Simulation summary

1. H_i defect in amorphous Ga-Zn oxide, cation ratio Ga:Zn = 2:1, +1 charge state, Ga–OH–Zn hydroxyl, d(Ga–O) = 1.88 Å, d(Zn–O) = 2.02 Å, d(H···O) = 1.97 Å to the next O: r2SCAN (remark: a learned potential made the glass; this method's wavenumbers just missed their lab check) harmonic O–H stretch wavenumber 3464 1/cm, O–H bond length 0.980 angstrom, net Bader charge of H 0.61 e
2. gas-phase TeCl⁺ production via e⁻ + TeCl(NH₂) → TeCl⁺ + NH₂ + 2e⁻: B2GP-PLYP-D3(BJ)//ωB97X-D3(BJ) (remark: not checked against measurements) 0 K thermochemical limit for the reaction 11.13 eV
3. GaP (No. 216), Tl substituting for Ga at the (111) coherent twin boundary, twinned by rotation, not reflection, net charge 0: r2SCAN (VASP) (remark: not checked against measurements; no larger than its uncertainty) change in the fault energy per 1% of sites (of the Ga sites, estimated for a dilute random solution) -0.1 mJ/m²
4. sp²-hybridized amorphous BN, one HF molecule, single-cell bottleneck, center-to-nearest-atom distance 1.84 Å in the pristine glass, closest approach 1.88 Å between H and N: r2SCAN+rVV10 (remark: not checked against measurements; the glass is a bond-switching model; for the intact gas, which may also react with the glass; the gas reacts beyond the saddle) energy barrier for permeation from the gas phase to the highest saddle point on the most favourable path through the glass 2.27 eV, diffusion barrier (highest point on the lowest-barrier path through the glass, relative to the lowest-energy site) 2.89 eV, change in the permeation barrier due to zero-point motion 0.06 eV
5. adsorbate-free Ru (0001) facet, F atom (bonded to 3 Ru of the surface; one of 2 alike) of reacted NF3 (split into N (on Ru) and 3 × F (on Ru)), adsorption density 0.99 nm⁻²: r2SCAN+rVV10 (remark: other products may be lower) shortest F–Ru_surf bond distance 2.18 angstrom, length of the longest bond from fluorine to surface ruthenium 2.30 angstrom, height above the topmost non-hydrogen atom of the adsorbate-free surface 1.6 angstrom
6. anatase TiO₂, interstitial Co atom (Coᵢ), at the global minimum of its migration energy profile: HSE06 (remark: a rival form or path lies close; the supercell may bias an open shell's anisotropy; not checked against measurements) minimum principal component of the elastic dipole tensor, charge state +3, Fermi level at the valence band maximum (positive for expansion) 11.2 eV, middle of the three eigenvalues of the elastic dipole P, charge state q = +3, Fermi level pinned at the VBM, P > 0 for expansion 15.4 eV, largest principal value of the elastic dipole tensor in charge state +3 with the Fermi level at the VBM (positive for lattice expansion) 16.2 eV
7. the gas-phase protolysis Pt(MeCp)(CH3)3 + HCOOH → Pt(HCOO)(MeCp)(CH3)2 + CH4: ωB97M-V//ωB97X-D3(BJ) κ_Eck at 100 °C for the highest-lying TS 1.1, κ_Eck at 200 °C for the highest-lying TS 1.1, κ_Eck at 300 °C for the highest-lying TS 1, κ_Eck at 400 °C for the highest-lying TS 1
8. holes self-trapped as a peroxide in the +2 charge state in amorphous indium zinc oxide (In:Zn atomic ratio 1:1), on atoms near (within a few Å of) an O site of the highest valence state, which started with Zn bonds of 1.95, 1.97 and 2.00 Å and one In bond of 2.23 Å: HSE06 (remark: a learned potential made the glass; not checked against measurements, and a related check on crystals missed; one site in one model) charge-state transition level (0/+2) under the CBM 1.42 eV, charge-state transition level (0/+2) referenced to the VBM 0.50 eV